r2SCAN + SOC gives Ir2 Ni8 Zn1 (C2/m) a magneto-crystalline anisotropy energy density K_MCA of 2.37 MJ/m³, a magnetocrystalline anisotropy energy of 0.19 meV per magnetic atom, an anisotropy field of 10 T, a magnetic hardness parameter κ of 2.96 and a BH_max limit of 68 kJ/m³. hybrid DFT (HSE06) predicts that a substitutional arsenic impurity at the germanium site in Ge1 Sc2 Se4 (Fd-3m) (remark: further charges may be stable) has an ε(+/-) − Ev of 0.37 eV and an Ec − ε(+/-) of 0.87 eV. HSE06 + SOC predicts that GaAs/In0.3125Al0.6875As0.3125P0.6875 on GaAs(001) has a conduction band step from GaAs to In0.3125Al0.6875As0.3125P0.6875 of 0.124 eV. r2SCAN with HSE06 band edges gives interstitial tellurium in O12 Te1 Y6 (R-3) (remark: further charges may be stable) a peak photon energy emitted if hole capture by the +3 charge state is radiative of 0.83 eV. r2SCAN + SOC predicts that Co4 Sc1 Sn6 (I-42m) has an orbital moment per Sc atom (M ∥ c) of 0.005 Bohr magnetons and an orbital magnetic moment of scandium with spins along the a axis of -0.008 Bohr magnetons. HSE06 + SOC gives electrons in the conduction band of Ba3 La1 S6 Sc1 (R-3c) a Seebeck coefficient α for a doping density of 1e+21/cm³ at 900 K of -125 μV/K. r2SCAN+U predicts that Eu1 Lu2 Po4 (P2/m) has a paramagnetic Curie–Weiss temperature of 3.4 K. DFT (r2SCAN) gives Ag1 Br8 Cu2 K3 (P-3m1) a paramagnetic Curie–Weiss temperature of -33 K. r2SCAN + SOC predicts that Ni1 Rh6 W1 (C2/m) has a magneto-crystalline anisotropy energy density K_MCA of 0.23 MJ/m³ and a magnetocrystalline anisotropy energy of 0.16 meV per magnetic atom. r2SCAN + SOC gives As3 Ca3 Ga1 (Pnma) (remark: The undoped crystal's own electrons and holes change the coefficient by 10 μV/K or more up to 10¹⁹ per cm³ at 900 K, and the second set's often at heavier doping and lower temperature too. Those values hang on the gap, and on giving electrons and holes the same relaxation time. r2SCAN usually makes a gap too narrow. HSE06 gives these bands a gap of 0.95 eV) an intrinsic Seebeck coefficient at 300 K of -226 μV/K. r2SCAN+rVV10 predicts that Na2LiNp3Se6 (C2/m) has a ΔE_hull of 7 meV per atom. r2SCAN + SOC gives Cr1 Se3 Zr1 (R-3) an orbital moment per Cr atom (M ∥ c) of -0.002 Bohr magnetons, an orbital moment per Zr atom (M ∥ c) of -0.020 Bohr magnetons, an orbital magnetic moment of chromium with spins along the a axis of -0.001 Bohr magnetons and an orbital magnetic moment of zirconium with spins along the a axis of -0.012 Bohr magnetons. DFT (r2SCAN) predicts that Fe1 Ga2 Sc6 (P-62m) has a Curie point of 488 K. DFT (r2SCAN) predicts that Fe1 Sc5 Zn4 (P4/mmm) has an energy width of the spin-wave spectrum of 455 meV. DFT (r2SCAN) predicts that Co1 Nb1 Ni2 (Amm2) (remark: The state that began with all its spins parallel has lost its moments, and lies 14 meV per spin above this order in r2SCAN, which is far less than parallel spins do in the model. So its spins don't follow the model, and none of these values can be relied on) has a mean spins by Hirshfeld partitioning (Co) of 0.95 μB. DFT (r2SCAN) gives glassy As7Ge42Se22Te29 (remark: a learned potential made the glass) a static relative permittivity of 19.596.